First-principles data

formula  system  theory  result
transition state in the aqueous cleavage of the B-F bond of [BF3-F]⁻ by water  3 further explicit waters, in pure water, direct path with no adduct; at this point: B-O forms and B-F breaks  B3LYP-D4/C-PCM  d(B–F) for the bond to the leaving group 2.431 angstrom; imaginary-mode frequency νi (magnitude) 233 cm-1; bond-forming B–O distance 2.270 angstrom; bond angle between the attacking and departing groups 178 degrees
gaseous BF  name: boron monofluoride  ωB97X-D3(BJ)  d(B–F) 1.270 angstrom
reaction of BF3 with HCl to form BClF2 and HF in the gas phase  -  ωB97X-D3(BJ)  d(B-F) for the reacting bond of reactant 1 1.32 angstrom; MBO of the reacting B–F bond in reactant 1 1.25; Hirshfeld stockholder charge of the first reactant's boron atom 0.43 e; reacting H-Cl bond distance in reactant 2 1.28 angstrom; H–Cl Mayer bond order in the second reactant (reacting bond) 0.99
transition state for gas-phase ligand exchange between IrF6 and BCl3 to give IrClF5 and BCl2F  quartet path, step 1 of 2  ωB97X-D3(BJ)  r(B–F) for the bond made in the reaction 1.41 angstrom; Mayer bond order of the new B–F bond made by the reaction 0.86
gaseous BFCl  name: chlorofluoroboron  ωB97X-D3(BJ)  d(B–F) 1.307 angstrom; d(B–Cl) 1.742 angstrom; θ_Cl-B-F 122 degrees
gaseous BF2I⁺  doublet, cation of: difluoroiodoborane  ωB97X-D3(BJ)  central atom–ligand distance d(B–F) 1.284 angstrom; d(B–I) 2.236 angstrom; angle F-B-F 131 degrees; narrowest F–B–I angle 114 degrees; maximum F–B–I valence angle 115 degrees
gaseous BF3(OMe2)  -  PBE0-D3(BJ)  distance from the central B to the ligand F atom 1.354 angstrom; distance from the central B to the ligand O atom 1.678 angstrom; intrinsic atomic orbital partial charge on the central boron 0.93 e; Bader partial charge on the B centre 2.47 e
gaseous BF3  -  PBE0-D3(BJ)  B–F distance 1.31 angstrom
product complex for the gas-phase ligand-exchange reaction MoOF4 + BH3 → MoH(O)F3 + BH2F  singlet  ωB97X-D3(BJ)  r(B–F) for the bond made in the reaction 1.44 angstrom; Mayer bond order of the new B–F bond made by the reaction 0.79
gaseous BF(NH2)2  name: diaminofluoroborane  ωB97X-D3(BJ)  d(B–F) 1.357 angstrom; central atom–ligand distance d(B–N) 1.415 angstrom; θ_F-B-N 118 degrees; angle N-B-N 125 degrees
an intermediate of the gas-phase ligand exchange MoO2F2 + BH3 → MoH(O)2F + BH2F  singlet, with both the old and the new bonds  ωB97X-D3(BJ)  r(B–F) for the bond made in the reaction 1.51 angstrom; Mayer bond order of the new B–F bond made by the reaction 0.67
aqueous [B(OH)2F-F]⁻  before any attack on the bond shown by the dash  B3LYP-D4/C-PCM  d(B–F) for the bond to the leaving group 1.452 angstrom
gaseous BF2I  name: difluoroiodoborane  ωB97X-D3(BJ)  central atom–ligand distance d(B–F) 1.316 angstrom; d(B–I) 2.116 angstrom; angle F-B-F 119 degrees; narrowest F–B–I angle 120 degrees; maximum F–B–I valence angle 121 degrees
product complex for the gas-phase ligand-exchange reaction RuF5 + BH3 → RuHF4 + BH2F  quartet  ωB97X-D3(BJ)  r(B–F) for the bond made in the reaction 1.34 angstrom; Mayer bond order of the new B–F bond made by the reaction 1.10
product complex for the gas-phase ligand-exchange reaction IrF6 + BCl3 → IrClF5 + BCl2F  quartet  ωB97X-D3(BJ)  r(B–F) for the bond made in the reaction 1.33 angstrom; Mayer bond order of the new B–F bond made by the reaction 1.26
transition state for gas-phase ligand exchange between WF6 and BH3 to give WHF5 and BH2F  singlet path, step 2 of 2  ωB97X-V  r(B–F) for the bond made in the reaction 1.36 angstrom; Mayer bond order of the new B–F bond made by the reaction 1.01
gaseous BF(OH)2  name: fluorodihydroxyborane  ωB97X-D3(BJ)  d(B–F) 1.340 angstrom; shortest distance from the central boron atom to a ligand oxygen atom 1.357 angstrom; center-to-ligand d_max(B–O) 1.367 angstrom; narrowest F–B–O angle 118 degrees; maximum F–B–O valence angle 120 degrees; angle O-B-O 122 degrees
gaseous BF(NH3)  name: amminefluoroboron  ωB97X-D3(BJ)  d(B–F) 1.275 angstrom; d(B–N) 2.808 angstrom; θ_F-B-N 91 degrees
an intermediate of the gas-phase ligand exchange TaF5 + BCl3 → TaClF4 + BCl2F  singlet, with both the old and the new bonds  ωB97X-D3(BJ)  r(B–F) for the bond made in the reaction 1.47 angstrom; Mayer bond order of the new B–F bond made by the reaction 0.76
intermediate in the gas-phase exchange of ligands between NbF5 and BH3 to give NbHF4 and BH2F  singlet, with both the old and the new bonds  ωB97X-D3(BJ)  r(B–F) for the bond made in the reaction 1.52 angstrom; Mayer bond order of the new B–F bond made by the reaction 0.64
the transition state of the gas-phase ligand exchange IrF6 + BH3 → IrHF5 + BH2F  quartet path, step 2 of 2  ωB97X-D3(BJ)  r(B–F) for the bond made in the reaction 1.48 angstrom; Mayer bond order of the new B–F bond made by the reaction 0.71
intermediate in the gas-phase exchange of ligands between MoF5 and BH3 to give MoHF4 and BH2F  doublet, with both the old and the new bonds  ωB97X-V  r(B–F) for the bond made in the reaction 1.54 angstrom; Mayer bond order of the new B–F bond made by the reaction 0.62
gaseous BF3(NH2Me)  -  PBE0-D3(BJ)  distance from the central B to the ligand F atom 1.373 angstrom; distance from the central B to the ligand N atom 1.655 angstrom; intrinsic atomic orbital partial charge on the central boron 0.89 e; Bader partial charge on the B centre 2.44 e